Calculated properties

Formula & Case & Method & Remark & Log10 of the uptake rate on oxidised Co over that on SiO2 (150 °C) & Log10 of the uptake rate on oxidised Co over that on SiO2 (250 °C) & Log10 of the uptake rate on oxidised Co over that on SiO2 (350 °C) \\
\hline
wz-CoO(0001) (5.7 μ2-OH per nm², standing in for Co's native oxide) compared with amorphous SiO$_2$ (4.1 OH per nm²) & initial uptake of (cyclopentadienyl)tris(dimethylamido)hafnium with no inhibitor, p$_{precursor}$ = 10 Pa & transition-state theory on optB88-vdW//r2SCAN+rVV10 (no better than guessing on published processes) & r2SCAN+rVV10 missed its lab check on sticking probabilities; first steps on ideal surfaces, not a film's selectivity; one patch of a glass that a learned potential made; the slab has a lower form; this approach missed its lab check on selectivity; this method nearly closes the oxide's gap; uptake on oxidised Co may be too high & 0.0 & 0.0 & 0.0 \\